Simulation summary

With GGA-PBEsol, we obtain for the band of the Hf-O stretch of OH bonded to Hf (one mode per cell) at the reacting site after the step Hf-O-H* + AlMe3 → Hf-O-AlMe2* + CH4 (earlier: HfCl4 binds at O-H and loses Cl as HCl, then H2O replaces the grafted group's Cl with OH, releasing HCl (three times)) on α-cristobalite SiO$_{2}$(101) surface with 4.9 single silanol groups per nm² (simulation cell of 1.6 nm²) (remark: not checked against measurements; the product may have lower forms; less sure, as it couples to atoms that were held) an infrared intensity (per cell, field normal to the surface) of 0.0 km/mol.